Calculated properties

According to HSE06 hybrid DFT, FeCo₄Ni (space group P3m1, trigonal) (remark: doubtful: the run may have ended in a false, metastable or unconverged electronic or spin state) has a net spin moment of 1.88 Bohr magnetons per atom.

At the PBEsol+DMFT level, Ta₃VPt₈Ni₄ (space group I222, orthorhombic) shows a maximum PM-phase persistent d-shell moment of 0.660 μ_B, a max. d-shell μ_inst of 2.010 μ_B and a mass enhancement factor of 1.334.

According to WC, a (110)-oriented surface of Cs₂Ni₃Te₄ (space group Fmmm, orthorhombic) (thickness t = 8.5 Å) has a theoretical E_gap of 0.00 eV.

At the BEEF-vdW level, a neutral Y-site vacancy (14-fold site) in Y₅Ag₂In (space group I4/mcm, tetragonal) (32-site supercell) shows a density of states N(E) averaged over approximately E_F ± 0.4 eV of 1.291 states/eV per atom.

According to HSE06 hybrid DFT, a (101)-oriented surface of SrMnSb₂ (space group P4/nmm, tetragonal) (thickness t = 4.1 Å) (remark: not the ground state; doubtful) has an electron work function of 3.75 eV.

According to HSE06+D3, Mg2Al2S3Te2 (space group P-3m1) has a theoretical smallest valence-to-conduction band gap at the same k-point of 3.707 eV.

According to HSE06 hybrid DFT, Ge on the C site in YbNi₂B₂C (space group I4/mmm, tetragonal) (substitution level 1/5) has a density of states N(E) averaged over approximately E_F ± 0.4 eV of 0.258 states/eV per atom.

According to PET-OMAD-S (machine-learned potential), Cd on the Ga site (5-fold site) in Ba₂Zn₄Ga₃Ge (space group C222, orthorhombic) (substitution level 1/9) has a substitution energy E_sub of 0.32 eV.

According to TM, a (10-10) film of MgCd3Zn2S6 (about 12 Å thick ({11-20} on the underlying hexagonal axes), with O for the outermost S) has a theoretical smallest valence-to-conduction band gap at the same k-point of 2.038 eV.

At the HSE06 hybrid DFT level, a (112̄0)-oriented surface of ordered Hg₀.₂Zn₀.₈S₀.₄Te₀.₆ (space group R3m, rhombohedral) (thickness t = 6.2 Å) shows a theoretical E_gap of 2.38 eV.

At the r2SCAN meta-GGA level, Hg on the In site (site 1 of 2) in Pd₁₂In₃Sn (space group P4/mmm, tetragonal) (substitution level 1/6) shows a density of states N(E) averaged over approximately E_F ± 0.4 eV of 0.702 states/eV per atom.

At the rev-vdW-DF2 level, a (112̄0)-oriented surface of PbSn₂Se₂Te (space group P3m1, trigonal) (thickness t = 4.3 Å) shows a theoretical smallest valence-to-conduction band gap at the same k-point of 1.287 eV.

At the HSE06+D3(BJ) level, neutral antisite Te on the Se sublattice (site 3 of 8) in ordered Hf₀.₈Zr₀.₂Se₁.₆Te₀.₄ (space group P3m1, trigonal) (45-atom cell, chemical potentials of the pure elements) (remark: doubtful: it includes the strain energy of another functional's geometry) shows a formation enthalpy of 0.71 eV.

At the r2SCAN meta-GGA level, In on the Ge site in Fe₃Sn₂Ge (space group P6/mmm, hexagonal) (substitution level 1/6) (remark: not the ground state; doubtful) shows a net spin magnetisation per cell of 42.28 μ_B.

At the HSE06 hybrid DFT level, a (001)-oriented surface of SrZnF₄ (space group I4₁/a, tetragonal) (thickness t = 11.6 Å) shows a mean nearest-neighbor separation of 2.014 Å, a vertical distance between the film's topmost and bottommost nuclei of 10.69 Å and a shortest nearest-neighbor distance of 1.901 Å.

According to BLYP, Nb on the Pt site (4-fold site) in Pt₂Si (space group P31m, trigonal) (substitution level 1/18) (remark: doubtful: it includes the strain energy of another functional's geometry) has a substitution energy E_sub of 0.74 eV.